Computed values

A sheet of GeSb2Se2Te2 (R3m) (1 layer) was studied in rev-vdW-DF2 (remark: doubtful), where its cleavage energy E_cl equals 0.38 J m⁻².
A free-standing 2D crystal of SSb₈Se₅Te₆ (P1, No. 1) (2 ML) was studied in PET-OMAD-S+D3(BJ) (machine-learned potential), where its cleavage energy E_cl equals 0.76 J m⁻².
A free-standing 2D crystal of ordered Sn₀.₇₅Ge₀.₂₅Se (Cm, No. 8) (1L nanosheet) was studied in rev-vdW-DF2, where its cleavage energy E_cl equals 0.51 J m⁻².
Within LDA, a free-standing 2D crystal of CGePbTe (R3m, No. 160) (2 ML) is found to have a cleavage energy E_cl of 0.42 J m⁻².
Within PBE+D3(BJ), a free-standing 2D crystal of NbS₅SeW₂ (Cm, No. 8) (1L nanosheet) is found to have a cleavage energy E_cl of 0.60 J m⁻².
A sheet of GeS2 (P42/nmc) (1 layer) was studied in PET-MAD-S 1.6+D3(BJ) (machine-learned potential), where its cleavage energy E_cl equals 0.30 J m⁻².
Within r2SCAN+D3(BJ), a sheet of vulcanite CuTe (Pmmn) (2 layers) is found to have a cleavage energy E_cl of 0.43 J m⁻².
A sheet of BiSbTe3 (R3m) (2 layers) was studied in r2SCAN+D4, where its cleavage energy E_cl equals 0.26 J m⁻².
Within vdW-DF, a free-standing 2D crystal of rhombohedral graphite (C) (3 ML) is found to have a cleavage energy E_cl of 0.66 J m⁻².
A free-standing 2D crystal of S₂Ta (R-3m, No. 166) (5 ML) was studied in vdW-DF2, where its cleavage energy E_cl equals 0.32 J m⁻².
Within SevenNet-0+D3(BJ) (machine-learned potential), a free-standing 2D crystal of CGe₂O₂ (I-4m2, No. 119) (1L nanosheet) is found to have a cleavage energy E_cl of 0.48 J m⁻².
A free-standing 2D crystal of MoSe₁₀Sn₂Ti₂ (C2, No. 5) (1L nanosheet) was studied in r2SCAN+rVV10, where its cleavage energy E_cl equals 0.32 J m⁻².